A primary knock-on oxygen atom in magnesium oxide (space group Fm$\bar{3}$m) (E$_{PKA}$ = 42.8 eV, one run, T = 0 K, 184 atoms, CN = 6 (Mg), initial velocity along [0.2 -0.44 1], 26° off the PKA→bonded neighbor vector, impact parameter b = 0.8 Å to Mg 4.6 Å ahead) was studied in r2SCAN molecular dynamics, where its number of vacant Mg sites left equals 0.00, its number of vacant O sites left equals 1, its number of atoms left out of place (interstitial, shifted or on another element's site) equals 2, its number of atoms that took a like atom's site equals 1 and its final distance of the struck atom from its site equals 2.9 Å.